First-principles data

[PBEsol ΔSCF on r²SCAN+rVV10 geometries] bare monoclinic ZrO2(-111), C atom (in C6H18N3Zr; bonded to 3 H and N; C-N 1.46 Å) of reacted Zr(NMe2)4 (split into C6H18N3Zr (on O and Zr) and C2H6N (on Zr)), coverage 0.75 per nm² (remark: its lab check passed, but had no case like this; other products may be lower): C 1s binding energy (referenced to the vacuum level of the adsorbate-free surface, calibrated to one measured line) = 289.94 eV
[PBE0-D3(BJ)//ωB97X-D3(BJ)] the gas-phase silylation Co(CH2CHCH2)(CO)3 + SiH2Cl2 → Co(SiHCl2)(CO)3 + CH3CHCH2 (remark: not checked against measurements): enthalpy of reaction at 298 K = 11.4 kJ mol⁻¹
[r²SCAN+rVV10] 4-atom Ir cluster on the Ti(0001) surface, lowest form found, unreacted with the surface (remark: this method missed its lab check; the slab's magnetism may be an artefact): average adatom–adatom binding energy per atom of the cluster, isolated-adatom reference (positive = attractive) = 0.18 eV, energy cost of splitting off one atom as an isolated adatom = 0.32 eV, formation energy per atom relative to the bulk metal = -0.64 eV, binding energy per atom relative to free atoms (positive = bound) = 8.22 eV, fragmentation energy, N → 2 + 2 atoms, both fragments adsorbed = 0.44 eV
[HSE06-D3//r²SCAN+rVV10] (3-aminopropyl)triethoxysilane adsorbed on amorphous Si3N4 with 4.3 NH2 and 4.3 NH per nm², coverage 0.43 per nm², intact (remark: not checked against measurements; one small patch, and a learned potential made the glass; the surface is metastable, as it has a lower form; a bond of the surface opens): adsorption energy E_ads (negative = exothermic) = -1.22 eV
[r2SCAN] Al at the Σ7 (21-30)[0001] symmetric tilt grain boundary in hcp Ru, one solute atom per 0.61 nm² (remark: only its sign was checked against measurements; the host has moments that may be an artifact): solute-induced change in the work of separation per solute atom in the Rice-Wang model, solute staying where cleavage leaves it (negative = embrittling) = -0.37 eV, ΔW_sep (solute at its as-cleaved surface site) = -0.10 J/m^2
[HSE06 on r²SCAN geometries] amorphous indium-zinc oxide (1:2 In:Zn), O atom (bonded to 1 In and 3 Zn; 3.15 Å from the defect) at interstitial H (charge -1; as H on metal; nearest metals Zn at 1.6 Å, In at 1.9 Å, Zn at 2.7 Å, Zn at 2.8 Å and Zn at 2.8 Å) (remark: such values missed their lab check; a learned potential made the glass; the structure isn't a minimum in HSE06; usually not the lowest form at this charge): NQCC C_Q for ¹⁷O = 3.40 MHz
[PBEsol ΔSCF on r²SCAN geometries] (010)-oriented monoclinic HfO2 between two (001)-oriented TiN electrodes with O added at an areal density of 3.7 nm⁻², O atom (bonded to 1 Si at 1.67 Å and 2 Hf at 2.11 to 2.28 Å; bonded to the added Si; 2.0 Å into the monoclinic HfO2(010) from the electrode's outer plane) at Si on Ti's site (0.4 Å outside the electrode's outer plane) in a stack (remark: atoms' shifts narrowly missed their lab check; one small model of the interface): defect-induced shift in the O 1s binding energy of the same atom = 1.01 eV, O 1s chemical shift due to initial-state effects, relative to the same atom in the defect-free system = 0.44 eV, O 1s chemical shift due to final-state effects, relative to the same atom in the defect-free system = 0.57 eV
[rev-vdW-DF2//r²SCAN+rVV10] a-Al2O3 with a surface OH coverage of 7.2 per nm², reaction [CH3O3S]* + MoCl5 → Cl* + [CH3O3S]MoCl4 at a full inhibitor layer of methanesulfonic acid (bound by MeSO3H + OH* → CH3SO3* + H2O; 3.6 per nm²), 1.11 nm² cell (remark: not checked against measurements; in the adsorbed product the ligand only bridges to the surface; one patch of a glass that a learned potential made; the slab has a lower form): E(adsorbed products) − E(separated reactants) = -0.48 eV
[r²SCAN+rVV10] amorphous phase of SiO2, one HCl molecule, at one cell's lowest site, centred 3.21 Å from the nearest atom of the undisturbed glass, closest contact H to O 2.01 Å (remark: not checked against measurements; a learned potential made the glass): E_sol (vs. free gas, < 0 if bound) = -0.47 eV, zero-point energy correction to the solution energy = 0.05 eV
[transition-state theory on rev-vdW-DF2//r²SCAN+rVV10] clean Co(0001) surface, MoCl5 adsorbed on a full inhibitor layer of bis(dimethylamino)dimethylsilane (bound by SiMe2(NMe2)2 → SiC6H17N2* + ½ H2; 0.7 per nm²), 1.47 nm² cell, gas at 10 Pa (remark: not checked against measurements; its electronic state is in doubt; the inhibitors move aside, over an unknown barrier; with estimated vibrations): log10 of the fractional coverage of physisorbed or chemisorbed intact molecules in equilibrium with the gas at 400 °C, not counting reactions = 0.0
[r²SCAN+rVV10] initially pristine α-MoO3(010) with HF adsorbed at 10.8 nm⁻², 1.29 nm² cell (remark: a rebuilt layer, which a real surface needn't reach; the slab may be too thin): number of cleaved back bonds in the supercell = 10
[r²SCAN-D4//ωB97X-D3(BJ)] gas-phase dissociative electron attachment e⁻ + ZnMe(SiH3) → ZnMe + SiH3⁻ (remark: not checked against measurements): 0 K thermochemical threshold energy = 1.55 eV
[optB88-vdW//rev-vdW-DF2] loss of one Cl atom from adsorbed SiHCl2 to the surface, forming SiHCl* and Cl*, on Si-terminated Mo3Si(110) (remark: not checked against measurements): energy of reaction with all species adsorbed separately = 0.02 eV
[TASK] H_i point defect near the interface of a-HfO2 on a-InGaZn4O7, 0.5 Å into the amorphous InGaZn4O7 from interface 2, bonded to 1 O at charge +1, bonded to 2 Zn at charge -1 (remark: one site in one model; shallow levels aren't counted): q for E_VBM ≤ E_F ≤ E_CBM in a-InGaZn4O7 = 1 e
[ωB97M-V//r²SCAN+rVV10] Ru(EtCp)2 adsorbed on hydroxylated anatase TiO2(001), with 4.7 terminal OH per nm², coverage 0.78 per nm², intact (remark: not checked against measurements; the real surface's reconstruction is left out): adsorption energy E_ads (negative = exothermic) = -1.09 eV
[transition-state theory on optB88-vdW//r²SCAN+rVV10] bare Mo(110), MoO2Cl2 adsorbed on a full inhibitor layer of bis(dimethylamino)dimethylsilane (bound by SiMe2(NMe2)2 → SiC6H17N2* + ½ H2; 2.0 per nm²), 1.54 nm² cell, gas at 10 Pa (remark: not checked against measurements; the adsorbed precursor is ionized, so this holds only at about one per cell; with estimated vibrations): log10 of the fractional coverage of physisorbed or chemisorbed intact molecules in equilibrium with the gas at 400 °C, not counting reactions = -3.0
[r2SCAN] InGaZnO4 (amorphous), O atom (bonded to 1 Ga and 2 Zn; 2.81 Å from the defect) at an O vacancy holding one H (charge -1; as H on metal; the missing O was bonded to 2 Ga and 2 Zn; nearest metals Zn at 2.0 Å, Ga at 2.0 Å, Zn at 2.0 Å, Ga at 2.4 Å and Zn at 3.3 Å) (remark: not checked against measurements; a learned potential made the glass; metals trap two of the electrons, and in HSE06 such forms are almost never as stable as charge +1; without the cell's charged background, about 0.2 eV higher per unit of positive charge; with the core hole its sign may differ): initial-state O 1s binding energy relative to the average for oxygen in the defect-free film = -0.10 eV, ΔE_B(O 1s, initial state) with respect to the same site in the defect-free cell = -0.24 eV
[r²SCAN+rVV10//PBE0-D3(BJ)] gas-phase reaction cyclo[CH2CH2CH2CHCH] → CpH + H2 (remark: not checked against measurements): reaction enthalpy at 298 K = 99.1 kJ mol⁻¹
[r2SCAN] wurtzite-type Al0.67Sc0.33N doped with beryllium on 2.08% of the cation sites and oxygen on 2.08% of the anion sites, stress-free, one quasi-random Al31Sc16BeN47O cell, single domain (remark: not checked against measurements): elastic modulus C11 = 303 GPa, elastic modulus C12 = 142 GPa, elastic modulus C13 = 127 GPa, elastic modulus C33 = 209 GPa, elastic modulus C44 = 101 GPa
[rev-vdW-DF2] cyclo[CH2CH2CH2CH2CH] ring adsorbed on Si-terminated PtSi(011) (b < a < c setting): shortest adsorbate-to-substrate C–Si bond distance = 1.91 Å, longest carbon-carbon bond length in the adsorbate = 1.55 Å
[HSE06 on r²SCAN geometries] amorphous In-Ga-Zn oxide (In:Ga:Zn = 2:2:1), Zn atom (bonded to 4 O and 1 H; to 4 O without the defect; 1.81 Å from the defect) at interstitial H (charge -1; as H on metal; nearest metals Ga at 1.7 Å, Zn at 1.8 Å, Zn at 2.7 Å, Ga at 3.0 Å and Ga at 3.1 Å) (remark: such values missed their lab check; a learned potential made the glass; usually not the lowest form at this charge): ⁶⁷Zn NQCC (C_Q) = 10.8 MHz
[PBE0-D3(BJ)//ωB97X-D3(BJ)] gaseous THF, name: tetrahydrofuran: vertical IE = 9.30 eV, adiabatic ionization potential = 9.05 eV
[HSE06] zircon-type hafnium silicate, defect pair of a substitutional F impurity at the O site and an O vacancy (FO–VO), in its lowest form at each charge (remark: not checked against measurements): ΔE_f (q = -1, E_F = E_VBM) at a hydrostatic volume change ΔV/V_0 = -1.5% = -12 meV, ΔE_f (q = -1, E_F = E_VBM) at a hydrostatic volume change ΔV/V_0 = +1.5% = -15 meV, strain-induced shift in formation energy under -2% in-plane biaxial strain on (001), q = -1, E_F = E_VBM = 17 meV, strain-induced shift in formation energy under +2% in-plane biaxial strain on (001), q = -1, E_F = E_VBM = -159 meV, change in defect formation energy at -1% strain under uniaxial stress along [100] for charge state -1, most favorable orientation, Fermi level at the VBM = -7 meV, change in defect formation energy at +1% strain under uniaxial stress along [100] for charge state -1, most favorable orientation, Fermi level at the VBM = -53 meV
[r²SCAN ΔSCF on HSE06 geometries] La-doped HfO2/SiO2 bilayer on the Si(001) substrate, Si atom (bonded to 3 Si at 2.35 to 2.42 Å; 0.0 Å from the defect's centre; 0.4 Å into the Si from the Si/SiO2 interface at the channel's lower face) at a Si dangling bond (backed by three Si) (charge -1; 0.4 Å into the Si from the Si/SiO2 interface at the channel's lower face) in a stack (remark: atoms' shifts narrowly missed their lab check; one small model of the interface; the frozen core made Si's shifts 12% too large in test molecules): defect-induced shift in the Si 2p binding energy of the same atom = -1.46 eV